First-principles data

r2SCAN ΔSCF run on cubic BAs, vacant boron site (VB), charge -3, atom: As with 3 B at 2.07 to 2.08 Å, 2.0 Å from the defect (remark: such values missed their lab check) finished: As 3d XPS chemical shift relative to the defect-free host = -2.56 eV, As 3d initial-state CLS vs. defect-free bulk = -2.51 eV, final-state term of the As 3d CLS (referenced to the defect-free bulk) = -0.05 eV
r2SCAN ΔSCF run on zinc-blende GaAs (space group F-43m, #216), oxygen–hydrogen complex (O_As–H_i), charge +2, atom: As with 4 Ga at 2.40 to 2.51 Å, 3.0 Å from the defect (remark: such values missed their lab check; one k-point can split like atoms by about 0.3 eV) finished: As 3d XPS chemical shift relative to the defect-free host = 0.62 eV, As 3d initial-state CLS vs. defect-free bulk = 0.65 eV, final-state term of the As 3d CLS (referenced to the defect-free bulk) = -0.03 eV
r2SCAN ΔSCF on HSE06 geometries run on Al2O3/In0.5Ga0.5As(110) interface, As atom (bonded to 2 Ga at 2.45 to 2.49 Å and 2 In at 2.63 to 2.64 Å; 2.9 Å into the In0.5Ga0.5As from the interface) in a stack (remark: atoms' shifts narrowly missed their lab check; one small model of the interface; the alloy is an ordered stand-in) finished: ΔBE(As 3d) vs. the In0.5Ga0.5As interior mean = 0.11 eV